DFT results

crystal, symmetry, system, method, remark, result
PdNiSi2(110) surface, P4mm, 6.8-Å-thick slab, DFT-PBE, -, theoretical E_g 0.0 eV
CrTaSe4, Pmn21, -, rev-vdW-DF2, -, net spin moment 0.5 μB per atom
TaWSi4, -, "(010) slab, ~8 Å thick ({001} of the parent tetragonal lattice)", DFT-PBEsol, -, WF 4.3 eV
PtNiAl2, Pmn21, "(100) surface, 8.3 Å film", PBE+rVV10L, doubtful: it includes the strain energy of another functional's geometry, surface energy per unit area 1.9 J/m²
gold(III) oxide(010) surface, Fdd2, 12.8-Å-thick slab, HSE06@PBE, "doubtful: the step to a band edge, which was taken from another method's bands, may not hold here", E_vac − E_VBM 7.5 eV
ordered LiCl0.6Br0.4(11-20) surface, R-3m, 7.2-Å-thick slab, DFT-HSE06, -, theoretical E_g 5.8 eV
Ag2Al5(11-20) surface, R-3m, 7.2-Å-thick slab, DFT-PBEsol, -, WF 4.1 eV
copper(II) selenide, P4/nmm, "ultrathin sheet, 4 layers thick", DFT (LDA), -, WF 5.7 eV